Simulation summary

Task: estimate the HSE06@PBE result for ordered AlP0.5As0.5 (R3m) (+2.4% biaxial strain parallel to (0001)).
Answer: calculated band gap 2.08 eV

Q: What does PBE+D3(BJ) give for hafnium diselenide (P21/c)?
A: The calculated band gap is 0.52 eV.
When HfSe2 (phase not stated) is measured, the band gap is 1.13 eV (single crystal, 298 K, indirect, E perpendicular to c, optical transmission).

Q: What does PW91 give for Ge5Si7 (P3m1)?
A: The calculated band gap is 0.28 eV.

Q: What does PBE0 give for ordered Mo0.75W0.25Se2 (Pmm2) (+1.5% equibiaxial strain in (010), other strain components zero)?
A: The calculated band gap is 1.92 eV.

Q: What does DFT (LDA) give for Pb2HfZrO6 (lead hafnium zirconium oxide) (P4/mmm)?
A: The calculated band gap is 2.30 eV.

Task: estimate the LDA (VWN) result for a 2D sheet of HfSSe.
Answer: calculated band gap 0.57 eV

Q: What does r2SCAN+rVV10 give for ordered Sn0.5Ge0.5O (I4mm)?
A: The calculated band gap is 0.56 eV.

Q: What does DFT-r2SCAN give for Pd4SiGe3 (P21/m) (at 3 GPa)?
A: The calculated band gap is 0.00 eV.

Q: What does PBE+D3(BJ) give for BiTaSe4 (bismuth tantalum selenide) (P-6m2) (constrained to the BiTaS4 lattice)?
A: The calculated band gap is 0.00 eV.

Q: What does DFT-PBEsol give for LaLu5Al2O12 (lanthanum lutetium aluminum oxide) (Cm)?
A: The calculated band gap is 3.88 eV.

Q: What does DFT-PBE give for HfGeO4 (Pmmn) (remark: doubtful)?
A: The calculated band gap is 1.71 eV.

Task: estimate the PW91 result for Sn2Mg3As2O2 (I4/mmm).
Answer: calculated band gap 0.00 eV